First-principles data

crystal & space group & system & theory & remark & result \\
\hline
cubic ordered Mg$_{0.75}$Zn$_{0.25}$O & #221 & substitutional F impurity at the O site, site 3d at 0.5 0 0, in the growth that favours it most & r2SCAN with HSE06 band edges & - & formation energy at the VBM for charge state +1 -1.64 eV; formation energy at the VBM for charge state 0 2.54 eV \\
spinel magnesium scandium selenide & #227 & vacant Se site, in the growth that favours it most & r2SCAN with HSE06 band edges & further charges may be stable & formation energy at the VBM for charge state +2 -1.41 eV; formation energy at the VBM for charge state 0 2.27 eV \\